Relaxed structures from a DFT study of S on Se's site in free-standing monolayer GeSe (puckered)

They can include metastable forms and reference structures, such as a clean host or a free molecule. Learned potentials proposed many of the starting structures, and made any amorphous part.

A slab (Ge50SSe49, charge +1, net moment 1 μB), relaxed in r2SCAN+rVV10:
100
Lattice="18.8253 0 0 0 23.1651 0 0 0 19" pbc="T T F"
Ge 0.001 9.207 8.131
Ge 3.775 9.201 8.139
Ge 15.052 9.201 8.138
Ge 0.001 13.862 8.114
Ge 3.772 13.862 8.119
Ge 7.534 13.864 8.127
Ge 11.293 13.865 8.127
Ge 15.055 13.862 8.119
Ge 0.001 4.584 8.218
Ge 3.767 4.573 8.247
Ge 15.06 4.574 8.248
Ge 7.534 9.188 8.151
Ge 11.293 9.187 8.151
Se 1.886 12.128 8.222
Se 5.655 12.128 8.232
Se 9.413 12.128 8.241
Se 13.172 12.128 8.232
Se 16.941 12.129 8.222
Ge 0.001 18.513 8.212
Ge 3.763 18.525 8.225
Ge 7.53 18.532 8.24
Ge 11.296 18.532 8.24
Ge 15.064 18.525 8.225
Ge 7.529 4.563 8.267
Ge 11.297 4.563 8.266
Se 1.887 7.478 8.282
Se 5.65 7.461 8.309
Se 9.413 7.454 8.314
Se 13.177 7.461 8.308
Se 16.94 7.477 8.282
Se 1.888 16.781 8.288
Se 5.649 16.796 8.306
Se 9.413 16.798 8.309
Se 13.178 16.796 8.305
Se 16.94 16.781 8.288
Ge 3.759 23.137 8.297
Ge 7.528 23.148 8.326
Ge 11.299 23.148 8.326
Ge 15.068 23.136 8.296
Ge 0.001 23.155 8.255
Se 1.879 2.85 8.362
Se 5.642 2.835 8.401
Se 9.413 2.833 8.41
Se 13.185 2.836 8.4
Se 16.948 2.851 8.361
Se 1.873 21.412 8.39
Se 5.647 21.411 8.4
Se 9.414 21.418 8.415
Se 13.18 21.41 8.4
Se 16.953 21.411 8.389
S 0 0.592 10.57
Se 0.001 9.824 10.588
Se 3.766 9.825 10.594
Se 7.531 9.82 10.604
Se 11.296 9.82 10.604
Se 15.061 9.825 10.593
Se 0.001 14.426 10.588
Se 3.766 14.426 10.592
Se 7.531 14.433 10.6
Se 11.296 14.434 10.6
Se 15.06 14.426 10.592
Se 0.001 5.207 10.67
Se 3.752 5.188 10.695
Se 7.526 5.185 10.714
Se 11.301 5.185 10.714
Se 15.075 5.189 10.696
Ge 1.883 11.558 10.68
Ge 5.65 11.556 10.69
Ge 9.414 11.553 10.699
Ge 13.177 11.556 10.69
Ge 16.943 11.558 10.68
Ge 1.883 16.156 10.735
Ge 13.181 16.159 10.749
Ge 16.944 16.157 10.735
Se 0.001 19.044 10.684
Se 3.753 19.069 10.698
Se 7.526 19.066 10.713
Se 11.301 19.066 10.713
Se 15.074 19.068 10.698
Se 3.727 0.538 10.753
Se 15.1 0.538 10.752
Se 7.516 0.55 10.784
Se 11.311 0.55 10.784
Ge 1.791 2.223 10.821
Ge 17.034 2.223 10.82
Ge 1.88 6.937 10.754
Ge 5.64 6.919 10.782
Ge 9.413 6.919 10.787
Ge 13.187 6.919 10.781
Ge 16.947 6.937 10.753
Ge 5.646 16.159 10.75
Ge 9.413 16.164 10.753
Ge 1.868 20.791 10.849
Ge 16.959 20.791 10.848
Ge 5.617 2.279 10.874
Ge 9.413 2.279 10.886
Ge 13.21 2.279 10.873
Ge 5.64 20.797 10.857
Ge 9.413 20.794 10.871
Ge 13.187 20.796 10.857

A slab (Ge50SSe49), relaxed in HSE06:
100
Lattice="18.9911 0 0 0 23.0254 0 0 0 19" pbc="T T F"
Ge 0.001 4.587 8.191
Ge 3.8 4.575 8.217
Ge 7.595 4.564 8.235
Ge 11.397 4.564 8.235
Ge 15.192 4.576 8.218
Ge 0 9.189 8.241
Ge 3.807 9.183 8.247
Ge 15.185 9.182 8.248
Ge 0 18.369 8.228
Ge 3.794 18.382 8.239
Ge 15.197 18.383 8.239
Ge 0 22.999 8.161
Ge 3.79 22.981 8.204
Ge 7.593 22.992 8.229
Ge 11.399 22.993 8.23
Ge 15.202 22.981 8.205
Se 5.691 2.835 8.335
Se 9.496 2.833 8.345
Se 13.301 2.836 8.335
Se 1.895 2.852 8.294
Se 17.097 2.853 8.294
Se 1.903 7.459 8.345
Se 17.089 7.458 8.346
Ge 7.6 9.169 8.258
Ge 11.392 9.168 8.259
Ge 0 13.779 8.252
Ge 3.805 13.779 8.255
Ge 7.6 13.782 8.263
Ge 11.392 13.782 8.263
Ge 15.187 13.779 8.256
Ge 7.596 18.392 8.25
Ge 11.395 18.392 8.25
Se 1.887 21.259 8.333
Se 5.695 21.258 8.34
Se 13.297 21.258 8.341
Se 17.104 21.259 8.335
Se 5.699 7.442 8.367
Se 9.496 7.434 8.372
Se 13.293 7.442 8.368
Se 5.705 12.05 8.379
Se 13.287 12.05 8.379
Se 1.903 12.05 8.369
Se 9.496 12.05 8.387
Se 17.089 12.05 8.369
Se 1.903 16.642 8.36
Se 17.088 16.643 8.359
Se 5.697 16.66 8.374
Se 9.496 16.663 8.376
Se 13.294 16.66 8.374
Se 9.496 21.265 8.353
S -0.001 0.59 10.467
Se 3.759 0.531 10.655
Se 7.582 0.541 10.683
Se 11.409 0.542 10.684
Se 15.232 0.533 10.656
Ge 1.805 2.212 10.734
Ge 17.184 2.213 10.732
Se 0.001 5.141 10.654
Se 3.786 5.125 10.675
Se 7.591 5.12 10.694
Se 11.4 5.12 10.695
Se 15.206 5.123 10.678
Se 0.001 9.744 10.7
Se 3.799 9.743 10.705
Se 7.597 9.736 10.714
Se 11.394 9.736 10.715
Se 15.193 9.743 10.705
Se 0 14.352 10.706
Se 3.8 14.353 10.709
Se 7.597 14.362 10.717
Se 11.394 14.363 10.717
Se 15.191 14.353 10.71
Se 0 18.95 10.678
Se 3.785 18.978 10.689
Se 7.591 18.978 10.701
Se 11.4 18.977 10.701
Se 15.206 18.977 10.69
Ge 5.666 2.265 10.788
Ge 9.495 2.265 10.8
Ge 13.324 2.267 10.789
Ge 5.689 6.85 10.817
Ge 9.496 6.848 10.822
Ge 13.303 6.849 10.819
Ge 1.896 6.866 10.794
Ge 17.096 6.866 10.795
Ge 1.9 11.474 10.823
Ge 5.7 11.47 10.832
Ge 9.496 11.466 10.839
Ge 13.292 11.47 10.832
Ge 17.092 11.474 10.823
Ge 1.9 16.083 10.818
Ge 5.695 16.088 10.829
Ge 9.496 16.095 10.831
Ge 13.296 16.089 10.829
Ge 17.092 16.083 10.817
Ge 1.884 20.699 10.794
Ge 5.688 20.709 10.799
Ge 9.496 20.707 10.811
Ge 13.303 20.707 10.8
Ge 17.106 20.698 10.795

A slab (Ge50SSe49, charge -1, net moment 1 μB), relaxed in r2SCAN+rVV10:
100
Lattice="18.8253 0 0 0 23.1651 0 0 0 19" pbc="T T F"
Se 1.743 22.054 7.567
Ge 3.827 0.121 7.912
Ge 11.371 4.506 8.008
Ge 15.128 4.481 7.966
Ge 0.016 4.589 7.982
Ge 3.805 4.65 7.998
Ge 7.586 4.614 8.046
Ge 11.32 9.241 8.015
Ge 3.776 9.257 8.023
Ge 7.584 9.25 8.027
Ge 15.06 9.258 8.013
Ge 18.822 9.261 8.012
Ge 15.162 22.842 8.025
Ge 7.512 23.047 8.05
Se 17.026 2.788 8.131
Se 1.928 2.927 8.134
Se 1.885 7.531 8.126
Se 5.68 7.54 8.123
Se 13.198 7.513 8.142
Se 16.941 7.534 8.129
Ge 3.771 13.874 8.109
Ge 7.495 13.875 8.069
Ge 15.047 13.934 8.078
Ge 18.814 13.922 8.121
Ge 11.271 13.954 8.109
Ge 3.647 18.552 8.091
Se 16.903 21.025 8.127
Ge 11.313 23.044 8.109
Se 9.444 2.839 8.171
Se 13.247 2.758 8.153
Se 5.691 2.925 8.18
Se 9.458 7.5 8.152
Se 5.642 12.111 8.184
Se 1.866 12.172 8.196
Se 9.396 12.179 8.175
Se 13.157 12.21 8.159
Se 16.934 12.188 8.192
Se 13.131 16.736 8.247
Ge 11.258 18.45 8.15
Ge 7.471 18.543 8.165
Ge 15.059 18.615 8.237
Se 5.615 21.362 8.21
Se 1.883 16.713 8.304
Se 9.332 16.767 8.273
Se 5.562 16.854 8.279
Se 16.952 16.86 8.273
Se 9.406 21.348 8.265
Se 13.142 21.286 8.3
Ge 0.051 18.529 8.361
Ge 0.579 21.925 9.617
Se 3.722 0.579 10.402
Se 11.354 5.14 10.449
Se 0.011 5.205 10.437
Se 15.103 5.152 10.411
Se 15.206 0.434 10.461
Se 11.331 0.542 10.54
Se 7.527 0.557 10.489
Se 7.572 5.225 10.491
Se 3.8 5.262 10.453
Se 3.759 9.805 10.484
Se 7.559 9.796 10.483
Se 15.048 9.845 10.464
Se 18.813 9.823 10.471
Se 11.311 9.851 10.463
Se 7.466 14.438 10.528
Se 15.031 14.447 10.532
Se 3.676 19.167 10.543
S 0.169 0.86 10.633
Ge 13.309 2.177 10.604
Ge 17.027 2.243 10.59
Ge 5.635 2.275 10.623
Ge 9.433 2.27 10.625
Ge 1.969 2.418 10.614
Ge 1.887 6.947 10.579
Ge 9.49 6.902 10.602
Ge 13.226 6.869 10.581
Ge 16.946 6.907 10.574
Ge 5.69 6.975 10.578
Ge 1.875 11.538 10.634
Ge 5.661 11.517 10.629
Ge 9.418 11.561 10.613
Ge 13.178 11.589 10.601
Ge 16.933 11.56 10.628
Se 3.774 14.38 10.571
Se 11.242 14.428 10.576
Se 18.801 14.459 10.587
Se 11.228 19.024 10.616
Se 7.455 19.117 10.616
Ge 17.023 20.771 10.6
Ge 1.897 16.142 10.741
Ge 5.597 16.163 10.717
Ge 9.357 16.156 10.708
Ge 13.141 16.188 10.678
Ge 16.897 16.189 10.712
Se 15 19.001 10.705
Ge 9.381 20.79 10.727
Ge 5.571 20.888 10.665
Ge 13.139 20.73 10.767
Se 18.769 18.817 10.873
Ge 1.749 20.517 11.433

A slab (Ge50SSe49, charge -1, net moment 1 μB), relaxed in r2SCAN+rVV10:
100
Lattice="18.8253 0 0 0 23.1651 0 0 0 19" pbc="T T F"
Ge 18.804 23.135 8.123
Ge 3.753 4.609 8.178
Ge 7.542 4.598 8.193
Ge 11.318 4.603 8.204
Ge 15.061 4.621 8.197
Ge 18.801 4.631 8.162
Ge 3.751 18.481 8.228
Ge 7.544 18.49 8.24
Ge 15.064 18.498 8.25
Ge 18.805 18.477 8.23
Ge 3.744 23.109 8.151
Ge 7.54 23.123 8.178
Ge 11.321 23.13 8.192
Ge 15.07 23.124 8.171
Se 1.869 2.886 8.258
Se 5.642 2.875 8.29
Se 9.419 2.864 8.305
Se 13.19 2.854 8.307
Se 16.944 2.871 8.27
Ge 3.763 9.25 8.252
Ge 7.546 9.235 8.262
Ge 11.313 9.243 8.274
Ge 15.05 9.262 8.272
Ge 18.805 9.263 8.257
Ge 3.761 13.863 8.28
Ge 7.547 13.867 8.286
Ge 11.311 13.874 8.299
Ge 15.055 13.877 8.3
Ge 18.804 13.871 8.287
Ge 11.316 18.5 8.253
Se 1.865 21.388 8.313
Se 5.645 21.396 8.309
Se 9.42 21.397 8.33
Se 13.186 21.375 8.327
Se 16.952 21.377 8.32
Se 1.881 7.525 8.35
Se 5.649 7.515 8.365
Se 9.42 7.5 8.375
Se 13.18 7.496 8.381
Se 16.935 7.513 8.357
Se 1.88 12.136 8.412
Se 5.656 12.142 8.413
Se 9.419 12.135 8.427
Se 13.174 12.124 8.429
Se 16.936 12.123 8.419
Se 1.882 16.745 8.385
Se 16.935 16.733 8.393
Se 5.65 16.768 8.392
Se 9.419 16.763 8.402
Se 13.182 16.753 8.409
S 0.006 0.6 10.421
Se 3.73 0.537 10.598
Se 7.512 0.548 10.627
Se 11.306 0.56 10.638
Se 15.102 0.554 10.611
Se 3.755 5.136 10.639
Se 0.006 5.175 10.623
Ge 1.81 2.234 10.691
Ge 17.053 2.222 10.706
Ge 5.619 2.295 10.736
Se 7.522 5.138 10.655
Se 11.296 5.149 10.664
Se 15.074 5.161 10.653
Se 0.007 9.804 10.717
Se 3.771 9.788 10.714
Se 7.527 9.782 10.721
Se 11.289 9.795 10.731
Se 15.058 9.811 10.73
Se 3.773 14.441 10.732
Se 7.527 14.45 10.738
Se 0.007 14.455 10.736
Se 11.289 14.465 10.748
Se 15.058 14.464 10.747
Se 0.007 19.089 10.668
Se 3.757 19.102 10.671
Se 7.522 19.104 10.683
Se 11.295 19.117 10.693
Se 15.074 19.125 10.688
Ge 9.393 2.289 10.756
Ge 13.2 2.282 10.758
Ge 1.903 6.904 10.788
Ge 5.636 6.887 10.802
Ge 9.394 6.883 10.814
Ge 13.175 6.876 10.823
Ge 16.958 6.898 10.797
Ge 1.905 16.194 10.842
Ge 5.647 16.202 10.846
Ge 1.888 20.845 10.775
Ge 13.176 20.849 10.791
Ge 16.972 20.838 10.786
Ge 5.638 20.856 10.769
Ge 9.394 20.852 10.789
Ge 1.907 11.541 10.857
Ge 5.651 11.542 10.857
Ge 9.392 11.532 10.872
Ge 13.162 11.53 10.877
Ge 16.954 11.533 10.868
Ge 9.392 16.204 10.857
Ge 13.168 16.193 10.866
Ge 16.955 16.188 10.853

A slab (Ge50SSe49, charge -1, net moment 1 μB), relaxed in HSE06:
100
Lattice="18.9911 0 0 0 23.0254 0 0 0 19" pbc="T T F"
Se 1.767 21.906 7.566
Ge 3.851 0.135 7.898
Ge 11.475 4.484 7.992
Ge 15.26 4.473 7.953
Ge 0.021 4.593 7.969
Ge 7.663 4.6 8.031
Ge 3.85 4.657 7.992
Ge 3.813 9.212 8.031
Ge 7.654 9.212 8.038
Ge 11.423 9.2 8.018
Ge 15.191 9.214 8.015
Ge 18.987 9.214 8.018
Ge 15.293 22.656 7.981
Ge 7.578 22.905 8.032
Se 13.368 2.736 8.11
Se 9.534 2.815 8.134
Se 17.179 2.789 8.086
Se 1.959 2.938 8.094
Se 5.749 2.917 8.141
Se 1.903 7.482 8.104
Se 5.737 7.496 8.101
Se 9.547 7.458 8.13
Se 13.315 7.467 8.122
Se 17.088 7.487 8.106
Se 13.269 12.131 8.138
Ge 3.802 13.777 8.114
Ge 7.56 13.778 8.076
Ge 18.981 13.828 8.12
Ge 11.368 13.88 8.117
Ge 15.174 13.851 8.078
Ge 11.351 18.305 8.132
Ge 3.688 18.414 8.089
Se 17.036 20.821 8.073
Ge 11.413 22.887 8.077
Se 5.689 12.011 8.169
Se 1.883 12.073 8.178
Se 9.476 12.087 8.157
Se 17.082 12.099 8.168
Se 13.228 16.585 8.208
Se 17.105 16.719 8.236
Ge 7.53 18.415 8.156
Ge 15.204 18.494 8.205
Se 5.662 21.224 8.177
Se 9.485 21.195 8.223
Se 1.904 16.575 8.274
Se 9.4 16.63 8.252
Se 5.612 16.716 8.266
Ge 0.046 18.385 8.335
Se 13.253 21.113 8.251
Ge 0.601 21.79 9.615
Se 15.352 0.406 10.408
Se 3.769 0.599 10.383
Se 11.459 5.096 10.435
Se 15.235 5.111 10.403
Se 0.011 5.171 10.43
Se 7.599 0.546 10.469
Se 11.439 0.515 10.506
Ge 17.178 2.23 10.536
Se 3.842 5.233 10.452
Se 7.65 5.189 10.478
Se 3.791 9.725 10.497
Se 7.628 9.723 10.498
Se 18.975 9.749 10.478
Se 11.413 9.786 10.468
Se 15.178 9.781 10.467
Se 7.528 14.317 10.539
Se 15.159 14.34 10.535
Se 3.713 19.026 10.542
Ge 17.174 20.617 10.542
S 0.191 0.869 10.601
Ge 13.436 2.148 10.553
Ge 5.701 2.282 10.583
Ge 9.529 2.251 10.585
Ge 1.995 2.436 10.572
Ge 13.342 6.83 10.56
Ge 1.907 6.917 10.556
Ge 5.751 6.945 10.555
Ge 9.58 6.865 10.577
Ge 17.093 6.871 10.551
Ge 5.711 11.443 10.617
Ge 1.891 11.464 10.619
Ge 9.505 11.498 10.598
Ge 13.292 11.531 10.582
Ge 17.079 11.496 10.606
Se 3.805 14.264 10.579
Se 11.332 14.317 10.588
Se 18.964 14.345 10.586
Ge 13.251 16.091 10.643
Se 11.322 18.879 10.597
Se 7.517 18.992 10.604
Ge 5.62 20.765 10.632
Ge 1.908 16.029 10.715
Ge 5.647 16.045 10.707
Ge 9.433 16.045 10.691
Ge 17.043 16.083 10.682
Se 15.129 18.848 10.678
Ge 13.253 20.578 10.721
Ge 9.466 20.658 10.685
Se 18.931 18.662 10.851
Ge 1.756 20.343 11.434

A slab (Ge50SSe49, charge -2), relaxed in r2SCAN+rVV10:
100
Lattice="18.8253 0 0 0 23.1651 0 0 0 19" pbc="T T F"
Ge 18.821 22.688 7.581
Se 1.782 3.431 7.809
Se 17.042 3.428 7.816
Ge 18.823 5.191 8.109
Ge 3.923 4.69 8.307
Ge 14.903 4.69 8.307
Ge 7.471 4.465 8.483
Ge 11.353 4.467 8.483
Se 1.885 21.216 8.548
Ge 7.549 22.897 8.473
Ge 11.276 22.902 8.477
Se 5.572 2.743 8.611
Se 13.252 2.745 8.611
Se 9.413 2.8 8.577
Se 1.945 7.723 8.617
Se 16.88 7.725 8.616
Ge 0.001 9.409 8.612
Se 16.935 21.212 8.552
Ge 7.567 9.304 8.739
Ge 11.257 9.305 8.739
Ge 3.85 9.411 8.696
Ge 14.974 9.413 8.696
Ge 0 18.441 8.655
Ge 3.772 18.514 8.734
Ge 15.052 18.508 8.735
Se 5.674 21.22 8.653
Se 9.415 21.178 8.733
Se 13.154 21.225 8.655
Ge 3.669 23.122 8.678
Ge 15.146 23.113 8.678
Se 9.412 7.537 8.784
Se 5.673 7.62 8.764
Se 13.151 7.622 8.763
Ge 0 13.918 8.787
Ge 3.791 13.922 8.825
Ge 15.034 13.92 8.825
Ge 7.522 18.47 8.797
Ge 11.304 18.462 8.794
Se 1.89 12.193 8.89
Se 13.141 12.208 8.949
Se 16.937 12.192 8.89
Ge 7.541 13.987 8.905
Ge 11.283 13.986 8.906
Se 1.909 16.737 8.857
Se 9.413 16.689 8.891
Se 16.916 16.735 8.857
Se 5.683 12.209 8.95
Se 9.411 12.253 9.005
Se 13.216 16.746 8.958
Se 5.609 16.752 8.957
Ge 1.379 1.334 9.163
Ge 17.446 1.333 9.178
Se -0.001 5.241 10.647
Se 3.683 5.11 10.775
Se 15.141 5.113 10.775
Se 7.562 0.473 10.891
Se 11.265 0.475 10.894
S 0.01 1.794 10.885
Se 7.496 5.078 10.933
Se 11.328 5.079 10.933
Ge 9.412 2.191 11.023
Ge 1.866 6.9 11.008
Ge 16.959 6.902 11.007
Ge 1.772 20.926 11.048
Se 3.838 0.266 11.121
Se 14.99 0.272 11.121
Ge 5.574 2.061 11.096
Ge 13.254 2.065 11.096
Ge 5.584 6.772 11.145
Ge 13.239 6.774 11.144
Se 0.001 9.798 11.104
Se -0.001 19.061 11.067
Ge 17.049 20.922 11.051
Ge 5.602 20.996 11.131
Ge 13.221 20.988 11.134
Ge 9.412 6.764 11.173
Se 3.778 9.84 11.178
Se 7.542 9.809 11.21
Se 11.282 9.81 11.21
Se 15.048 9.84 11.178
Se 0.001 14.493 11.237
Se 7.518 19.023 11.214
Se 11.312 19.023 11.211
Se 15.132 19.245 11.154
Se 3.69 19.251 11.153
Ge 9.414 20.704 11.238
Ge 1.873 11.539 11.32
Ge 16.953 11.538 11.32
Se 3.743 14.462 11.276
Se 15.083 14.458 11.277
Ge 1.884 16.228 11.318
Ge 16.941 16.226 11.318
Ge 9.412 11.542 11.419
Ge 5.67 11.557 11.374
Ge 13.154 11.557 11.373
Se 7.515 14.535 11.352
Se 11.309 14.53 11.353
Ge 5.616 16.236 11.409
Ge 13.209 16.23 11.411
Ge 9.412 16.326 11.363

A slab (Ge50SSe49), relaxed in HSE06:
100
Lattice="18.9911 0 0 0 23.0254 0 0 0 19" pbc="T T F"
Se 1.711 22.095 7.462
Ge 3.87 0.166 7.997
Ge 11.461 4.464 8.348
Ge 15.229 4.508 8.338
Ge 0.008 4.629 8.312
Ge 3.828 4.655 8.311
Ge 3.649 18.378 8.329
Se 5.66 21.228 8.34
Ge 7.596 22.917 8.264
Se 17.144 2.824 8.426
Se 1.924 2.947 8.372
Se 5.722 2.893 8.417
Ge 7.651 4.569 8.359
Ge 11.413 9.142 8.387
Ge 3.834 9.19 8.372
Ge 7.654 9.151 8.368
Ge 15.176 9.183 8.406
Ge 18.987 9.203 8.393
Ge 3.81 13.766 8.446
Ge 7.588 13.797 8.384
Ge 11.377 13.817 8.423
Ge 7.533 18.475 8.417
Ge 11.483 22.956 8.433
Se 13.371 2.719 8.487
Se 9.528 2.78 8.451
Se 5.737 7.448 8.462
Se 9.537 7.395 8.494
Se 13.307 7.422 8.518
Se 1.913 7.476 8.456
Se 17.084 7.47 8.489
Se 1.901 12.04 8.54
Se 5.721 12.036 8.511
Se 9.487 12.081 8.52
Se 13.271 12.075 8.529
Ge 15.184 13.783 8.459
Ge 18.984 13.772 8.492
Se 9.471 16.735 8.549
Ge 11.398 18.427 8.465
Se 9.542 21.229 8.487
Se 17.08 12.042 8.564
Se 5.611 16.744 8.554
Se 13.3 16.67 8.606
Ge 15.207 18.383 8.595
Se 13.435 21.246 8.634
Ge 15.431 22.908 8.573
Se 1.861 16.558 8.677
Se 17.116 16.659 8.677
Ge 0.029 18.348 8.833
Se 17.313 21.051 8.899
Ge 0.636 21.787 9.504
Se 3.699 0.477 10.5
Se 7.554 0.494 10.721
S 0.113 0.707 10.718
Se 3.624 19.139 10.737
Ge 5.622 2.192 10.831
Ge 1.922 2.281 10.808
Se 11.433 5.042 10.802
Se 7.623 5.105 10.819
Se 15.236 5.084 10.799
Se 0.028 5.167 10.782
Se 3.826 5.173 10.782
Se 3.83 9.717 10.838
Se 7.635 9.703 10.825
Se 11.391 9.736 10.839
Se 7.565 14.408 10.835
Ge 5.579 20.843 10.814
Se 11.421 0.521 10.875
Ge 9.469 2.225 10.902
Ge 17.248 2.28 10.87
Ge 9.543 6.799 10.943
Ge 1.926 6.9 10.909
Ge 5.735 6.873 10.917
Ge 17.105 6.86 10.933
Se 0.006 9.72 10.861
Se 15.169 9.733 10.865
Se 3.848 14.264 10.912
Se 15.154 14.296 10.925
Se 11.34 14.364 10.881
Se 11.362 19.003 10.921
Se 7.495 19.065 10.854
Se 15.322 0.563 10.963
Ge 13.348 2.258 10.958
Ge 13.318 6.788 10.958
Ge 1.918 11.441 10.986
Ge 5.737 11.439 10.962
Ge 17.083 11.444 11.009
Ge 9.499 11.461 10.969
Ge 13.277 11.471 10.98
Se 0.001 14.275 10.973
Ge 5.658 16.1 11.004
Ge 9.462 16.133 10.988
Ge 13.261 16.053 11.048
Ge 9.442 20.748 10.956
Ge 1.935 15.971 11.116
Ge 17.07 15.986 11.114
Se 15.116 18.844 11.079
Ge 13.28 20.69 11.088
Se 18.928 18.67 11.357
Ge 17.04 20.45 11.353
Ge 1.67 20.525 11.538

A slab (Ge50SSe49, charge -1, net moment 1 μB), relaxed in HSE06:
100
Lattice="18.9911 0 0 0 23.0254 0 0 0 19" pbc="T T F"
Ge 18.987 22.64 7.715
Se 1.821 3.257 8.097
Se 17.164 3.264 8.1
Ge -0.001 4.998 8.3
Se 1.899 20.942 8.319
Se 17.09 20.935 8.317
Ge 3.754 22.781 8.348
Ge 15.236 22.775 8.341
Ge 7.6 22.881 8.346
Ge 11.39 22.881 8.344
Ge 7.561 4.496 8.447
Ge 11.427 4.499 8.447
Ge 3.882 4.701 8.377
Ge 15.104 4.708 8.378
Ge -0.001 18.261 8.449
Se 5.719 21.111 8.436
Se 13.27 21.109 8.434
Se 5.635 2.797 8.506
Se 9.495 2.789 8.495
Se 13.354 2.801 8.505
Ge 3.813 18.315 8.513
Ge 15.176 18.312 8.511
Se 9.495 21.151 8.51
Se 1.94 7.605 8.619
Se 17.049 7.605 8.619
Ge -0.001 9.306 8.588
Ge 3.863 9.295 8.637
Ge 15.125 9.297 8.637
Ge -0.001 13.784 8.637
Se 1.939 16.552 8.63
Se 17.051 16.551 8.629
Ge 7.601 18.32 8.566
Ge 11.388 18.318 8.564
Se 9.494 7.448 8.737
Se 5.719 7.518 8.719
Se 13.268 7.52 8.719
Ge 7.627 9.209 8.672
Ge 11.359 9.21 8.672
Ge 3.829 13.785 8.666
Ge 7.613 13.815 8.721
Ge 11.374 13.814 8.721
Ge 15.16 13.785 8.666
Se 5.706 16.588 8.731
Se 9.494 16.58 8.719
Se 13.282 16.584 8.731
Se 1.911 12.064 8.759
Se 5.736 12.065 8.802
Se 9.493 12.082 8.841
Se 13.252 12.065 8.801
Se 17.078 12.063 8.759
Ge 1.441 1.189 9.502
Ge 17.547 1.192 9.502
Se 3.758 0.327 10.801
Se 15.236 0.331 10.793
Se 7.578 0.45 10.787
Se 11.415 0.451 10.785
Se -0.002 5.237 10.809
Ge 1.826 20.677 10.818
Ge 17.161 20.676 10.817
Ge 5.585 2.092 10.937
Ge 13.406 2.095 10.936
Ge 9.496 2.163 10.927
Se 7.571 5.011 10.914
Se 11.418 5.013 10.915
Se 3.749 5.103 10.851
Se 15.238 5.106 10.853
Se -0.002 18.851 10.875
Se 3.759 19.014 10.942
Se 15.229 19.01 10.941
Ge 5.659 20.775 10.924
Ge 13.329 20.772 10.922
Ge 1.898 6.903 11.046
Ge 17.091 6.905 11.046
Se 7.586 18.975 10.982
Se 11.405 18.974 10.98
Ge 9.495 20.685 11.001
S -0.001 1.749 11.141
Ge 9.493 6.709 11.138
Ge 5.673 6.756 11.127
Ge 13.314 6.759 11.127
Se -0.001 9.748 11.069
Se 7.607 9.731 11.137
Se 11.38 9.732 11.137
Se 3.814 9.77 11.112
Se 15.174 9.771 11.112
Se -0.001 14.387 11.078
Se 3.8 14.358 11.113
Se 15.188 14.357 11.113
Ge 1.908 16.114 11.107
Ge 17.081 16.114 11.107
Ge 1.901 11.484 11.211
Ge 13.263 11.483 11.25
Ge 17.088 11.484 11.211
Se 7.6 14.397 11.171
Se 11.388 14.396 11.171
Ge 5.69 16.11 11.2
Ge 13.299 16.108 11.199
Ge 9.494 16.155 11.197
Ge 5.725 11.483 11.25
Ge 9.494 11.463 11.285

A slab (Ge50SSe49, charge -1, net moment 1 μB), relaxed in HSE06:
100
Lattice="18.9911 0 0 0 23.0254 0 0 0 19" pbc="T T F"
Ge 0.002 4.591 8.178
Ge 3.823 4.577 8.223
Ge 15.169 4.578 8.215
Ge 0.001 9.186 8.227
Ge 3.833 9.185 8.247
Ge 15.159 9.185 8.244
Ge 0 13.777 8.24
Ge 0 18.367 8.217
Ge 3.818 18.387 8.24
Ge 15.173 18.387 8.238
Ge -0.001 22.995 8.15
Ge 3.812 22.986 8.21
Ge 15.179 22.986 8.206
Se 5.701 2.825 8.338
Se 13.29 2.826 8.335
Se 1.897 2.856 8.275
Se 17.095 2.86 8.273
Ge 7.612 4.577 8.26
Ge 11.379 4.577 8.259
Se 1.91 7.462 8.327
Se 17.082 7.463 8.325
Ge 7.611 9.181 8.28
Ge 11.38 9.181 8.279
Se 17.084 12.053 8.349
Ge 3.826 13.782 8.258
Ge 7.617 13.797 8.286
Ge 11.373 13.797 8.285
Ge 15.165 13.782 8.256
Se 1.909 16.645 8.342
Se 17.083 16.646 8.341
Ge 7.609 18.408 8.274
Ge 11.381 18.407 8.273
Se 5.702 21.246 8.345
Se 13.289 21.247 8.344
Se 1.893 21.263 8.324
Se 17.097 21.262 8.321
Ge 7.605 23.006 8.255
Ge 11.386 23.007 8.254
Se 9.495 2.81 8.358
Se 5.707 7.428 8.37
Se 9.495 7.416 8.381
Se 13.283 7.43 8.367
Se 5.714 12.04 8.38
Se 9.495 12.031 8.398
Se 13.276 12.041 8.378
Se 1.908 12.053 8.35
Se 9.495 16.645 8.387
Se 5.706 16.652 8.376
Se 13.284 16.652 8.375
Se 9.496 21.249 8.366
S -0.001 0.577 10.455
Se -0.001 5.125 10.641
Se 3.749 0.526 10.656
Se 7.577 0.544 10.704
Se 11.414 0.544 10.703
Se 15.243 0.526 10.653
Ge 1.784 2.23 10.711
Ge 17.203 2.233 10.706
Se 3.778 5.114 10.678
Se 7.588 5.125 10.714
Se 11.405 5.124 10.712
Se 15.215 5.111 10.671
Se 0 9.726 10.685
Se 3.791 9.732 10.703
Se 7.591 9.74 10.731
Se 11.401 9.739 10.73
Se 15.201 9.731 10.7
Se 0 14.33 10.694
Se 3.791 14.342 10.71
Se 15.2 14.342 10.708
Se 7.593 14.366 10.735
Se 11.398 14.365 10.734
Se 0 18.929 10.667
Se 3.778 18.966 10.691
Se 7.586 18.984 10.721
Se 11.405 18.983 10.72
Se 15.213 18.965 10.688
Ge 5.648 2.269 10.788
Ge 9.497 2.263 10.813
Ge 13.346 2.269 10.786
Ge 9.496 6.848 10.832
Ge 1.883 6.881 10.773
Ge 5.665 6.853 10.819
Ge 13.328 6.852 10.816
Ge 17.107 6.881 10.77
Ge 1.885 11.487 10.799
Ge 5.677 11.474 10.83
Ge 9.496 11.463 10.85
Ge 13.315 11.474 10.828
Ge 17.105 11.487 10.798
Ge 1.883 16.095 10.794
Ge 5.674 16.09 10.829
Ge 9.496 16.095 10.842
Ge 13.317 16.09 10.827
Ge 17.107 16.095 10.793
Ge 1.874 20.705 10.779
Ge 5.663 20.714 10.803
Ge 9.496 20.706 10.824
Ge 13.327 20.712 10.801
Ge 17.117 20.706 10.776
